Calculations on Sr2BiSbO6 (R-3, #148) (at 2 gigapascals) with r²SCAN yield a static dielectric constant ε0 of 28.2. With LDA, we obtain for Pb2CdO2I2 (C2/m, #12) a lowest q = 0 optical phonon frequency ν_opt (minus sign if imaginary) of 48.97 cm⁻¹. With GGA-PBEsol, we obtain for Hf2TiRu3Al6 (Imm2, #44) a V/N of 15.1 A^3/atom. With r²SCAN, we obtain for ZrNbAl4 (F-43m) (+0.5% biaxial strain in the (001) plane) (remark: without LO-TO splitting) a top zone-centre optical mode of 518 cm⁻¹. With HSE06+D3(BJ), we obtain for NaGaSTe (P-3m1) (on the lattice of InGaSTe) (remark: without LO-TO splitting) a top zone-centre optical mode of 273 cm⁻¹. With optB88-vdW, we obtain for PdAl (P213, #198) (+2% equibiaxial strain in (001), other strain components zero) a calculated energy band gap of 0.00 eV. With PET-OMat-S+D3(BJ) (machine-learned potential), we obtain for SrMg5As4 (P-3m1) an E_f of -0.77 eV atom⁻¹. Calculations on Mg2Hg2Se3Te (P3m1, #156) (-1% (0001) biaxial strain) with r2SCAN+D4 yield a ΔE vs. the undeformed cell of 1.498 meV/atom and an average of the two in-plane principal stresses (tension taken as positive) of -0.810 GPa.